{"formula": "lanthanum chromium oxide LaCrO3", "sg": "No. 167", "case": "substitutional Ga on the Cr site (Ga_Cr), 1 out of 8", "xc": "PBEsol", "net spin magnetic moment per cell [μB]": 3, "max. atomic spin moment m_s [μB]": 2.578}
{"formula": "ordered W0.5Mo0.5O2", "sg": "No. 187", "case": "substitutional Sb on the W site (Sb_W), 1 out of 4", "xc": "PBE+D3(BJ)", "remark": "doubtful", "net spin magnetic moment per cell [μB]": 0.200, "max. atomic spin moment m_s [μB]": 0.017}
{"formula": "AlPO4", "sg": "I-4", "case": "neutral Al vacancy, under -1% of biaxial strain in the (001) plane, 30-atom cell", "xc": "PBEsol", "net spin magnetic moment per cell [μB]": 3, "max. atomic spin moment m_s [μB]": 0.415}
{"formula": "Sn2TiS3Se3", "sg": "No. 156", "case": "substitutional Bi on the Sn site (Bi_Sn) (site 2 of 2), 1 out of 8", "xc": "PBE+D3(BJ)", "remark": "doubtful", "net spin magnetic moment per cell [μB]": 0.485, "max. atomic spin moment m_s [μB]": 0.042}